Simulation summary

We ran rev-vdW-DF2 on AlF/Ru(0001) (1.02 nm² cell) (remark: not checked against measurements) and found that its mean energy of adsorption per adsorbed species at 1.0 nm⁻² (more negative = stronger binding, zero = unbound) is -2.90 eV, its mean energy of adsorption per adsorbed species at 7.9 nm⁻² (more negative = stronger binding, zero = unbound) is -3.30 eV, its mean energy of adsorption per adsorbed species at 11.8 nm⁻² (more negative = stronger binding, zero = unbound) is -3.23 eV, its mean energy of adsorption per adsorbed species at 13.8 nm⁻² (more negative = stronger binding, zero = unbound) is -3.03 eV, its mean energy of adsorption per adsorbed species at 14.7 nm⁻² (more negative = stronger binding, zero = unbound) is -2.94 eV and its mean energy of adsorption per adsorbed species at 15.7 nm⁻² (more negative = stronger binding, zero = unbound) is -2.86 eV.